Calculated properties

crystal  space group  case  functional  remark  result
Mo2Ga  I4/mmm, #139  -  PET-MAD-S 1.6 (machine-learned potential)  -  lowest zone-center optical phonon frequency (negative if imaginary) 160.9 cm⁻¹
HfZrSnSe6  P312, #149  (0001)-plane biaxial strain: -1.5%, cell clamped out of plane  PET-OMat-S+D3(BJ) (machine-learned potential)  -  lowest zone-center optical phonon frequency (negative if imaginary) 45.38 cm⁻¹
ordered ZnTe0.5S0.5  Pmc21, #26  -  GGA-PBEsol  -  lattice thermal conductivity at room temperature, averaged over x, y and z 11.68 W/m-K; average lattice thermal conductivity of the isotopically pure crystal at room temperature 12.41 W/m-K
Hf3CN2  Immm  -  HSE  without LO-TO splitting  highest optical phonon frequency at Γ 633 cm⁻¹
TiVC  I-42d, #122  -  DFT-LDA  -  cell volume per atom 11.5 A^3/atom
HfV2N  P4/nmm  -  OFR2  -  DOS near E_F (about ±0.2 eV) 0.832 states/eV per atom
ordered Sn0.25Si0.75  P3m1, #156  -  HSE  -  calculated smallest direct gap 0.686 eV
RbLaF4  P4/mmm, #123  -  TM  doubtful  harmonic mean of the directional hole effective masses 2.756 m0
Rb2AsOF5  I4mm, #107  -  vdW-DF2  -  ΔE_f -2.46 eV atom⁻¹
MnGa  Pm-3m, #221  -  optB88-vdW+SOC  -  magnetic moment 1.40 μB/atom
Cs2Ga2BrCl5  P1  -  DFT-LDA  doubtful: it includes the strain energy of another functional's geometry  ΔH_mix relative to CsGaCl3 (P-1) and CsGaBr3 (P-1) 2.191 meV/atom
SrAl2Se4  I422, #97  -  GGA-PBEsol  -  lowest zone-center optical phonon frequency (negative if imaginary) 45.05 cm⁻¹; average electronic part of the relative permittivity 5.839; lattice thermal conductivity at room temperature, averaged over x, y and z 2.033 W/m-K; κ_ph(300 K) perpendicular to the c axis 1.213 W/m-K; c-axis κ_lat at room temperature 3.672 W/m-K; average lattice thermal conductivity of the isotopically pure crystal at room temperature 2.064 W/m-K